Simulation summary

Crystal; Space group; Case; Method; Remark; Result
La2CaSe4; #122; Cl at the Se position, 1 of 16 replaced; HSE06; -; "calculated widest gap near the Fermi level 2.588 eV; calculated gap between filled and empty levels 0.000 eV"
La3Cu2Sn2; Immm; (100) surface, 4.4 Å film; r2SCAN; -; surface energy 1.0 J/m²
InAgAuY; #216; -; r2SCAN+rVV10; -; volume 21 Å³ per atom
Zn5S2SeTe2 (11-20); #160; film 4.0 angstroms in thickness; HISS+SOC; doubtful: it includes the strain energy of another functional's geometry; surface energy 0.2 J/m²
Ba6PdAu2Ag; R3; neutral Ag-on-Au antisite (next to 6 Ba and 1 Pd), 30-atom cell, from the pure elements; PBEsol; -; formation energy 1.0 eV
AgCaSr; #12; -; MS-PBEl; -; density of states within about 0.2 eV of the Fermi level 0.728 states/eV per atom
rock-salt PbS; -; W at the Pb position, 1 of 16 replaced; PBEsol; -; substitution energy 3.2 eV
Rh3Ir3Pu2B4; #191; neutral B vacancy (next to 6 Ir), 24-atom simulation cell; HSE06; -; "density of states within about 0.4 eV of the Fermi level 0.283 states/eV per atom; spin polarisation near the Fermi level 39.49 %; net spin moment of the cell 21.7 μB; largest spin moment on one atom 4.983 μB"